Calculated properties

According to r2SCAN+rVV10, triclinic ScPb2CsBr8 (P-1, #2) has a dNN(Sc–Br) of 2.64 Å, a dNN(Pb–Br) of 2.86 Å and a dNN(Cs–Br) of 3.57 Å. At the HSE06 hybrid DFT level, trigonal SrSnS2O8 (P-3, #147) shows a calculated Eg of 4.9 eV. At the r2SCAN meta-GGA level, Ta5WAs2 (Immm) shows a single-crystal elastic constant C44 of 93.0 GPa, a single-crystal elastic constant C55 of 71.3 GPa and a single-crystal elastic constant C66 of 58.3 GPa. According to r2SCAN meta-GGA, orthorhombic MgNaH3 (Pnma, #62) has a B/G ratio of 1.31, a speed of sound (longitudinal) of 7.33 km s⁻¹, a shear sound velocity of 4.51 km s⁻¹, a Debye-averaged speed of sound of 4.97 km s⁻¹, a T_Debye of 666 K and a κph,min of 1.8 W/m-K. At the r2SCAN meta-GGA level, WRu2Ir (Ama2) shows a real part of the dielectric constant at a wavelength of 633 nm of 18 and an imaginary part of the relative permittivity at 633 nm of 39. According to r2SCAN+rVV10, monoclinic Sc2OCl2 (C2/m, #12) has a hole effective mass parallel to the layers of 2.2 m_e, a hole DOS effective mass of 4.1 m_e, a Nv at 300 K of 2.1e+20 cm^-3, an energy separation to the next valence band of the same spin of 0.74 eV and a depth of the opposite-spin valence-band top below the VBM of 0.36 eV. At the r2SCAN meta-GGA level, tetragonal Ir3Ti2Mg (P4/mmm, #123) shows a ρλ product along the least favorable axis of 22.4 ×10⁻¹⁶ Ω m². According to r2SCAN+rVV10 shifted to the HSE06 gap, monoclinic Au2Cs6BrCl3 (C2/m, #12) has a refractive index at 36° from [001] at a wavelength of 589 nm of 1.84, a real part of the refractive index at 589 nm with the electric field 50° off the a axis of 1.85 and a nb(589 nm) of 1.85. According to r2SCAN meta-GGA, tetragonal Ga3AgBa2Ge4 (P-4m2, #115) has a lightness (L*) of 78, a CIELAB red-green coordinate a* of 1, a CIELAB b* (+ yellow, − blue) of -1 and a C* of 1. At the r2SCAN meta-GGA level, cubic Al3Dy (Pm-3m, #221) shows a real part of the dielectric constant at a wavelength of 633 nm of 7.8 and an imaginary part of the relative permittivity at 633 nm of 35. At the r2SCAN+rVV10 level, monoclinic CaN2F2 (C2/m, #12) shows an average volume per atom of 17 A^3/atom. According to r2SCAN meta-GGA, Ba3Sn8Bi (P3m1) has a minimum Sn–Sn interatomic distance of 3.00 Å, a dNN(Sn–Bi) of 3.15 Å and a dNN(Ba–Sn) of 3.69 Å.